First-principles data

When O-vacancy defect near the interface between SiO$_{2}$ and Si(110) (distance to interface 2 = 3.4 Å, in a-SiO$_{2}$, Si coordination number 2) is calculated with DFT-r2SCAN (remark: one site in one model; one charge is only metastable; its rebonding leaves an atom further out short of a bond; the same calculation in HSE06 missed its lab check), the trap energy E$_{T}$ − E$_{V}$ for the +2/0 transition, referenced to the Si valence band is -0.42 eV.
We ran HISS on interstitial Cl near the interface of HfO2/SiO2 on Si(001) (model 2) (1.7 Å into the amorphous SiO2 from interface 4, the lower (001) face of Si against SiO2, bonded to 1 Si at charge +1, bonded to 1 Hf + 1 Si at charge -1) (remark: one site in one model; its rebonding leaves an atom further out short of a bond; not converged with the cell's size; the same calculation in HSE06 missed its lab check) and found that its trap energy E$_{T}$ − E$_{V}$ for the +1/0 transition, referenced to the Si valence band is 0.33 eV.